Calculations on bond scission in a free Ti(NH2)4 molecule to form Ti(NH2)3 and NH2 with CCSD(T)//ωB97X-D3(BJ) (remark: not checked against measurements) yield a bond strength (BDE, 0 K) of 3.80 eV.
With r2SCAN meta-GGA, we obtain for a near-interface Ga dangling bond with three N back-bonds at Al2SiO5/GaN(0001) (0.9 Å into the GaN from interface 1, the Ga face, (0001), of GaN against Al2SiO5, total charge 0, reaction: Ga• + HF → Ga-F + H) (remark: one path at one site in one model; the start is hardly a minimum; not checked against measurements) an initial-state energy on the reaction path, measured from the bare neutral dangling bond and isolated HF of 1.14 eV.
Calculations on Ni_Si in 3C-CSi [F-43m] with r2SCAN with HSE06 band edges (remark: this method missed its lab check) yield a highest stable defect charge state of 2 e and a lowest stable charge state of -1 e.
Calculations on the gas-phase dissociative electron attachment e⁻ + NiCl2(cod) → NiCl2⁻ + cod (cod: 1,5-cyclooctadiene) with r2SCAN-D4//ωB97X-D3(BJ) (remark: not checked against measurements) yield a thermochemical onset at 0 K of -1.30 eV.
With LAK on r2SCAN geometries, we obtain for an H atom (of a hydroxyl; nearest O at 0.984 and 1.81 Å; its O has Ga at 1.85 Å (which has 4 O), Zn at 2.04 Å (3 O)) at interstitial H (charge -1; as a hydroxyl; nearest metals Ga at 2.3 Å, Zn at 2.6 Å, Ga at 2.7 Å, Ga at 3.0 Å and In at 3.6 Å) in low-density amorphous InGaZnO4 (5.24 g/cm³) (remark: such values missed their lab check, which had only other elements; a learned potential made the glass; metals trap two of the electrons, and in HSE06 such forms are almost never as stable as charge +1) a quadrupolar coupling C_Q(²H) of 0.234 MHz and an asymmetry parameter of the nuclear quadrupole interaction of 0.12.
With harmonic transition-state theory on optB88-vdW//rev-vdW-DF2, we obtain for AlCl2I* ⟶ AlClI* + Cl* at the Al-terminated (110) facet of γ-phase TiAl (remark: the same calculation in rev-vdW-DF2 missed its lab check on barriers) a log10 of the forward rate constant in s⁻¹ at 200 °C of 10.9, a log10 of the forward rate constant in s⁻¹ at 300 °C of 11.3, a log10 of the forward rate constant in s⁻¹ at 400 °C of 11.5, a log10 k_b (s⁻¹ per site, unit coverages) at 300 °C of 11.8 and a log10 of the reactive uptake coefficient per gas-surface collision at T = 300 °C of 0.0.
Calculations on an isolated system of one neutral niobium atom and one neutral rhodium atom (lowest electronic state found, relative to the separate atoms) with scalar-relativistic r2SCAN (remark: not checked against measurements) yield a V(r = 0.3 Å) of 10901.3 eV, a V(r = 0.35 Å) of 7455.4 eV, a V(r = 0.4 Å) of 5230.3 eV, a V(r = 0.45 Å) of 3675.5 eV, a V(r = 0.5 Å) of 2665.8 eV and a V(r = 0.6 Å) of 1512.4 eV.
With ωB97X-D3(BJ), we obtain for gaseous OiPr⁻ (singlet, anion of: isopropoxyl radical) a zero-point energy E_ZP of 2.538 eV.
Calculations on the transition state of the gas-phase silylation Ir(acac)(CO)2 + SiHCl3 → Ir(SiCl3)(CO)2 + Hacac (singlet path, step 1 of 2; Hacac: acetylacetone (enol), acac: acetylacetonate) with ωB97X-D3(BJ) yield a H-O internuclear distance for the bond formed in going from reactants to products of 2.45 Å and a Mayer bond order for the hydrogen–oxygen bond established in the course of the reaction of 0.00.
Calculations on the Si-N cleavage reaction in the SiN_x wet etch by aqueous HCl (model cluster Si(OH)3-NHSiH3) (3 further explicit waters, etchant at 1 mol/L, its parts already together, associative path) with DLPNO-CCSD(T)/CBS//B3LYP-D4 plus ωB97M-V/SMD solvation (remark: this method missed its lab check; the change with temperature is unreliable; ωB97M-V's Si-N barriers are far below those from measured etch rates) yield a log10(k_Eyring/s⁻¹) per bond at 80 °C with 1 mol/L pre-associated etchant of 5.7.
With ωB97M-V/SMD//B3LYP-D4, we obtain for the intermediate in the aqueous cleavage of the Si-O bond of Si(OH)2(O⁻)-OSiH3 (a cluster model of SiO2 in an alkali) by H3PO4 (3 further explicit waters, etchant at 1 mol/L, associative path; at this point: adduct) a Wiberg bond index (WBI) for the Si-O bond to the departing group of 0.57, an IAO-derived charge of the silicon center of 1.86 e and an intrinsic atomic orbital (IAO) charge of the departing oxygen of -1.05 e.
Calculations on an isolated 0.84 nm thick (001) slab of orthorhombic NiSi [Pnma] (12 atomic layers, both faces Si-terminated and cut 0.59 Å above the next Ni layer, with 5.9 F atoms/nm² adsorbed in an ordered layer on the top face) with r2SCAN meta-GGA yield a z(F) − z(highest film atom) of 1.58 Å and a d_min(F_ads–Si) of 1.61 Å.
With r2SCAN+rVV10, we obtain for (ethylcyclopentadienyl)(pyrrolyl)ruthenium adsorbed on a full inhibitor layer of acetylacetone (enol) (bound by Hacac + NH2* → C5H7O2* + NH3; 3.4 per nm²), less one molecule per cell, on NH2/NH-terminated amorphous Si3N4 (4.3 NH2/nm², 4.3 NH/nm²) (1.16 nm² cell) (remark: one patch of a glass that a learned potential made; the slab has a lower form) a shortest H···H distance between the molecule and an inhibitor of 2.20 Å, a height of the precursor Ru atom above the topmost heavy atom of the undisturbed layer of 0.9 Å and a total Bader charge of the adsorbed molecule of 0.01 e.
Calculations on nickel incorporated at one Al lattice site 4.0 Å beneath the Al3Ta(110) surface (Al-terminated) with rev-vdW-DF2 (remark: this method missed its lab check on pure metals) yield a substitution energy relative to bulk Al and ferromagnetic bulk Ni of 0.62 eV.
Calculations on the gas-phase abstraction Ru(CH2CHCHCH2)(PhEt) + H → Ru(cyclo[C(CHCH3)CHCHCHCHCH])(CH2CHCHCH2) + H2 (PhEt: ethylbenzene) with ωB97X-D3(BJ) yield a Hirshfeld partial charge on the Ru atom of the first product of 0.33 e, a length of the new H-H bond in the second product of 0.76 Å and a second-product Mayer bond order for the new H-H bond of 1.00.
Calculations on the etch step (*Si)(*SiH)2SiH + HF(g) → (*Si)(*SiH)SiHF + *SiH2 (HF breaking the Si-Si chain bond) on hydrogen-terminated silicon (110) with one Si-H bond per top-layer atom (1.25 nm² cell) with HSE06-D3(BJ)//r2SCAN+rVV10 (remark: its k-points omit Γ, so the gap may be too wide) yield a calculated pre-reaction bandgap of the thin slab with surface states of 2.51 eV, a position of the slab's highest filled level prior to reaction, with the vacuum level set to zero of -5.54 eV, a slab LUMO energy vs. vacuum before the reaction step of -3.03 eV, a calculated thin-slab band gap including surface states at the transition state of 2.45 eV and a calculated E_gap (thin slab, incl. surface states, products adsorbed) of 2.49 eV.
Calculations on the band of the antisymmetric Si-O stretch of O bonded to two Si (the 2nd highest in wavenumber of 3 such; one mode per cell) on OSiMe3/OH-terminated a-SiO2 (2.1 and 2.1 groups/nm², respectively) (1.5 nm² cell) with r2SCAN+rVV10 (remark: one small patch, and a learned potential made the glass) yield a mean bond length ⟨r⟩ of the stretching bonds of 1.621 Å and a Cartesian spring constant between the bonded atoms along the internuclear axis of 26.5 eV/Å².
Calculations on subsurface interstitial N under the Al/Sc-terminated Al3Sc(111) surface (1.1 N atoms/nm², most stable site 2.15 to 4.3 Å deep) with rev-vdW-DF2 yield a vertical position of N above the clean surface's outermost atoms of -3.69 Å, a N–Al NN distance of 2.04 Å, a N–Sc NN distance of 2.13 Å and a partial charge on N from Bader analysis of -2.50 e.
Calculations on the second transition state in the aqueous cleavage of the Ge-O bond of Ge(OH)3-OGeH3 (a cluster model of GeO2) by acid hydrolysis with H3O⁺ (3 further explicit waters, etchant at 1 mol/L, associative path; at this point: Ge-O breaks and 2 H transfers) with ωB97M-V/SMD//B3LYP-D4 yield a Wiberg bond index (WBI) for the Ge-O bond to the departing group of 0.35, an IAO-derived charge of the germanium center of 1.75 e and an intrinsic atomic orbital (IAO) charge of the departing oxygen of -0.77 e.
With ωB97X-D3(BJ), we obtain for gaseous BBr2(SH)⁻ (doublet, anion of: dibromo(sulfanyl)borane) a zero-point energy E_ZP of 0.362 eV, a minimum harmonic frequency ω_min of 112 cm^-1 and a largest harmonic wavenumber of 2588 cm^-1.
With B3LYP-D4/C-PCM, we obtain for solution-phase Si(GeH3)(SiH3)(OH)-H (in H2O) (before any attack on the bond shown by the dash) a length of the Si–H bond to the leaving group of 1.485 Å.
Calculations on CH3CH2CH2CH2 on the Sc/Si-terminated ScSi(010) surface (c < a < b setting) with r2SCAN+rVV10//rev-vdW-DF2 (remark: the same calculation in rev-vdW-DF2 missed its lab check) yield a formation energy referenced to gas-phase CH4 and H2 of 2.00 eV.
Calculations on an O vacancy near the interface of SiO2 on 4H-SiC(11-20) (4.7 Å into the amorphous SiO2 from interface 2, at a site bonded to 2 Si) with HSE06 hybrid DFT (remark: one site in one model; not converged with the cell's size; this method missed its lab check) yield a thermodynamic transition level ε(+2/0) relative to the 4H-SiC valence band maximum of 0.93 eV, a depth of the +2/0 charge transition level below the conduction band edge of 4H-SiC of 2.21 eV, a +2/0 CTL referenced to the VBM of amorphous SiO2 of 3.14 eV and a (+2/0) charge transition level below the CBM of amorphous SiO2 of 4.34 eV.
Calculations on a free-standing (001) film of 6 cation layers cut from tetragonal (P42/nmc) ZrO2 (indexed on a 3.6 × 3.6 × 5.2 Å cell, with 3 H2O taken up on each face per 26 Å² cell) with LDA on r2SCAN+rVV10 geometries (remark: the same calculation in r2SCAN+rVV10 missed its lab check; the film left that phase as it relaxed, and what it became depends on the search) yield a binding energy per adsorbed H2O relative to the pristine film (negative for favorable binding) of -1.447 eV.
With HSE06 hybrid DFT, we obtain for cubic Ir3V [Pm-3m] (remark: not checked against measurements; this method has a lower state, which isn't used) an A_FS (sum of spin-up and spin-down) of 27.0 Å⁻², a ⟨v_F⟩ of 8.13 ×10⁵ m/s and a g(E_F), electronic density of states per atom at the Fermi level of 0.317 states/(eV atom).
With ωB97X-D3(BJ), we obtain for gaseous Si(CH2CH3)(CH3)3 a dipole moment μ of 0.05 D.
Calculations on wurtzite Al0.67Sc0.33N with substitutional Si (4.17% of cations) and substitutional C (4.17% of anions) (stress-free, one quasi-random Al30Sc16Si2C2N46 cell) with r2SCAN+rVV10 (remark: this method missed its lab check) yield a k_t^2 of 18.9 %.
Calculations on bromine-doped 2H-WS2 (P63/mmc) at a doping level of 5.7×10²⁰ atoms/cm³ (1.56% S-site substitution) (bulk layered crystal, periodic array of neutral dopants, at the undoped r2SCAN+rVV10 lattice, no spin-orbit coupling) with TASK on r2SCAN+rVV10 geometries (remark: not checked against measurements; its carriers are neither clearly free nor bound) yield an energy of the conduction valley at 0.25 of the way from K to H relative to the band edge (undoped host) of 0.022 eV.
With PBE0-D3(BJ), we obtain for the gas-phase reaction As(NMe2) → As + NMe2 (remark: not checked against measurements; a ground state's spin is unsure) a bond-breaking enthalpy at 298 K of 209.9 kJ/mol and a reaction entropy at 298 K and 1 bar of 142 J/(mol K).
Calculations on Ru [P63/mmc] (in biaxial tension in (10-10), equal strains in the plane, free along its normal) with r2SCAN meta-GGA (remark: past the first instability in r2SCAN) yield a relative volume change at 6% biaxial strain of 8.6 %, a relative volume change at 8% biaxial strain of 11.5 %, a relative volume change at 10% biaxial strain of 14.3 %, a relative volume change at 12% biaxial strain of 17.0 %, a relative volume change at 13% biaxial strain of 18.1 % and a relative volume change at 14% biaxial strain of 19.1 %.
With DFT (PBEsol), we obtain for rutile-structured TiO2 with 2 erbium substituted for titanium and 1 missing oxygen atom per 8 formula units (lowest arrangement found, stress-free, space group Imm2) (remark: not checked against measurements) a softest optical mode frequency at Γ (23 atoms per cell, LO-TO splitting not included) of 41 cm^-1 and a highest optic-mode wavenumber at the Brillouin-zone centre (cell of 23 atoms, LO–TO splitting omitted) of 809 cm^-1.
Calculations on Si solute in tetragonal Mo2N [I41/amd] (rich limits set by the pure elements or spontaneous vacancies, ignoring other compounds) with optB86b-vdW on r2SCAN geometries (remark: not checked against measurements; the host's order may not be its lowest; the perfect host can distort, which makes this less sure; a lower, rearranged form of the interstitial may be missing; a lower, disordered structure isn't counted; this route is in doubt) yield a Mo-rich equilibrium activation enthalpy of interstitial diffusion, with its most stable site as the zero of energy of 4.70 eV and a N-rich equilibrium activation enthalpy of interstitial diffusion, with its most stable site as the zero of energy of 4.95 eV.